{"compound": "near-interface Ge dangling bond with three Ge–Si back bonds in the SiO₂/unstrained Si₀.₇₅Ge₀.₂₅(001) system", "system": "0.5 Å into the Si0.75Ge0.25 from interface 2, total charge 0, reaction: Ge• + H2 → Ge-H + H", "method": "DFT-HSE06", "remark": "one path at one site in one model; the end is hardly a minimum; this method missed its lab check", "energy of the final state relative to the neutral dangling bond alone and H2 in the gas [eV]": 1.42}
{"compound": "N(Si)2 dangling-bond defect near the Si(001)/Si₃N₄ interface", "system": "3.3 Å into the amorphous Si3N4 from interface 1, total charge 0, reaction: N• + H2 → N-H + H", "method": "DFT-HSE06", "remark": "one path at one site in one model; the bonds that change differ from those named; an end point may not be fully relaxed; the path dips below its end; not checked against measurements", "energy of the final state relative to the neutral dangling bond alone and H2 in the gas [eV]": 0.11}
{"compound": "•N≡Ga3 center near the interface of Al₂SiO₅ on GaN(0001)", "system": "1.1 Å into the GaN from interface 2, the N face, (000-1), of GaN against Al2SiO5, total charge 0, reaction: N• + H2 → N-H + H", "method": "RPBE", "remark": "one path at one site in one model; the released atom ends up bonded, not free; not checked against measurements", "energy of the final state relative to the neutral dangling bond alone and H2 in the gas [eV]": 0.47, "reaction energy from separated reactants to separated products [eV]": 0.00}
{"compound": "C dangling bond back-bonded to three Si atoms near the Al₂O₃/4H-SiC(0001) interface", "system": "1.0 Å into the 4H-SiC from interface 2, the C face, (000-1), of 4H-SiC against Al2O3, total charge 0, reaction: among the atoms of C• + H2, a step that breaks C-H and Al-H and forms C-H, Al-H and Al-H", "method": "HISS", "remark": "one path at one site in one model; the dangling bond's spin starts on another atom; an end point may not be fully relaxed; the same calculation in HSE06 missed its lab check", "energy of the final state relative to the neutral dangling bond alone and H2 in the gas [eV]": 0.87, "reaction energy from separated reactants to separated products [eV]": 0.28}
{"compound": "near-interface N dangling bond back-bonded to two Si for Si₃N₄ on polar Al₀.₂₅Ga₀.₇₅N faces", "system": "3.3 Å into the amorphous Si3N4 from interface 2, the N face, (000-1), of Al0.25Ga0.75N against Si3N4, total charge 0, reaction: N• + H2 → N-H + H", "method": "RPBE", "remark": "one path at one site in one model; the released atom ends up bonded, not free; not checked against measurements", "energy of the final state relative to the neutral dangling bond alone and H2 in the gas [eV]": 0.09, "reaction energy from separated reactants to separated products [eV]": 0.61}
{"compound": "O_3≡Si• defect near the SiO₂/Si(001) interface (model 4)", "system": "3.3 Å into the amorphous SiO2 from interface 1, total charge 0, reaction: Si• + H2 → Si-H + H", "method": "LC-ωPBE", "remark": "one path at one site in one model; the products have a lower arrangement; the same calculation in HSE06 missed its lab check", "energy of the final state relative to the neutral dangling bond alone and H2 in the gas [eV]": 0.35}
{"compound": "carbon dangling bond back-bonded to three silicon atoms near the interface of SiO₂ on the polar basal faces of 4H-SiC (model #4)", "system": "0.8 Å into the 4H-SiC from interface 2, the C face, (000-1), of 4H-SiC against SiO2, total charge 0, reaction: C• + H2 → C-H + H", "method": "LC-ωPBE", "remark": "one path at one site in one model; the products have a lower arrangement; the same calculation in HSE06 missed its lab check", "energy of the final state relative to the neutral dangling bond alone and H2 in the gas [eV]": 0.51}
{"compound": "Ga dangling bond back-bonded to three N atoms near the SiO₂/GaN(11̄00) interface", "system": "0.7 Å into the GaN from interface 1, total charge 0, reaction: Ga• + H2 → Ga-H + H", "method": "LC-ωPBE", "remark": "one path at one site in one model; the end was held apart, and is no minimum; not checked against measurements", "energy of the final state relative to the neutral dangling bond alone and H2 in the gas [eV]": 1.27}
{"compound": "Ga dangling bond back-bonded to three As atoms near the HfO₂/GaAs(110) interface", "system": "1.0 Å into the GaAs from interface 1, the upper (110) face of GaAs against HfO2, total charge 0, reaction: Ga• + H2 → Ga-H + H", "method": "RPBE", "remark": "one path at one site in one model; the H2 is bound to the site; the released atom ends up bonded, not free; the products have a lower arrangement; not checked against measurements", "energy of the final state relative to the neutral dangling bond alone and H2 in the gas [eV]": 1.06}
{"compound": "a Si dangling bond (backed by three Si) near the interface of HfSiO4 on Si(001)", "system": "0.6 Å into the Si from interface 1, the upper (001) face of Si against HfSiO4, total charge 0, reaction: Si• + H2 → Si-H + H", "method": "DFT-HSE06", "remark": "one path at one site in one model; the released atom ends up bonded, not free; the products have a lower arrangement; this method missed its lab check", "energy of the final state relative to the neutral dangling bond alone and H2 in the gas [eV]": 1.14}
{"compound": "a Ge dangling bond (backed by two O and one Ge) near the interface of GeO2 on Ge(001) (model 2)", "system": "1.1 Å into the amorphous GeO2 from interface 1, total charge 0, reaction: Ge• + H2 → Ge-H + H", "method": "DFT-r2SCAN", "remark": "one path at one site in one model; the products have a lower arrangement; not checked against measurements", "energy of the final state relative to the neutral dangling bond alone and H2 in the gas [eV]": 1.35}
{"compound": "•N≡Ga3 center near the interface of Al₂O₃ on GaN(0001)", "system": "1.1 Å into the GaN from interface 2, the N face, (000-1), of GaN against Al2O3, total charge 0, reaction: N• + H2 → N-H + H", "method": "HISS", "remark": "one path at one site in one model; the released atom ends up bonded, not free; not checked against measurements", "energy of the final state relative to the neutral dangling bond alone and H2 in the gas [eV]": -0.11, "reaction energy from separated reactants to separated products [eV]": -0.34}
{"compound": "near-interface N dangling bond back-bonded to two Si for Si₃N₄ on polar GaN faces", "system": "1.8 Å into the amorphous Si3N4 from interface 2, the N face, (000-1), of GaN against Si3N4, total charge 0, reaction: among the atoms of N• + H2, a step that breaks N-H and N-H and forms N-H", "method": "DFT-r2SCAN", "remark": "one path at one site in one model; the products have a lower arrangement; not checked against measurements", "energy of the final state relative to the neutral dangling bond alone and H2 in the gas [eV]": 0.01}
{"compound": "dangling bond of Si3≡Si• type near the Si(001)/Si₂N₂O interface", "system": "1.0 Å into the Si from interface 2, total charge 0, reaction: Si• + H2 → Si-H + H", "method": "r2SCAN+rVV10", "remark": "one path at one site in one model; the released atom ends up bonded, not free; an end point may not be fully relaxed; the path dips below its end; the same calculation in HSE06 missed its lab check", "energy of the final state relative to the neutral dangling bond alone and H2 in the gas [eV]": 0.43}
{"compound": "Ga dangling bond back-bonded to three N atoms near the HfO₂/GaN(0001) interface", "system": "0.7 Å into the GaN from interface 1, the Ga face, (0001), of GaN against HfO2, total charge 0, reaction: Ga• + H2 → Ga-H + H", "method": "LC-ωPBE", "remark": "one path at one site in one model; the end was held apart, and is no minimum; the released atom ends up bonded, not free; not checked against measurements", "energy of the final state relative to the neutral dangling bond alone and H2 in the gas [eV]": 1.04}
{"compound": "dangling bond of Ge3≡Ge• type near the Ge(001)/SiO₂ interface", "system": "1.1 Å into the Ge from interface 2, total charge 0, reaction: Ge• + H2 → Ge-H + H", "method": "r2SCAN+rVV10", "remark": "one path at one site in one model; the end was held apart, and is no minimum; not checked against measurements", "energy of the final state relative to the neutral dangling bond alone and H2 in the gas [eV]": 1.39}
{"compound": "an N dangling bond (backed by three Al) near the interface of Al2O3 on Al0.25Ga0.75N(0001)", "system": "1.1 Å into the Al0.25Ga0.75N from interface 2, the N face, (000-1), of Al0.25Ga0.75N against Al2O3, total charge 0, reaction: N• + H2 → N-H + H", "method": "LC-ωPBE", "remark": "one path at one site in one model; the H2 is bound to the site; the released atom ends up bonded, not free; not checked against measurements", "energy of the final state relative to the neutral dangling bond alone and H2 in the gas [eV]": -0.17, "reaction energy from separated reactants to separated products [eV]": -0.39}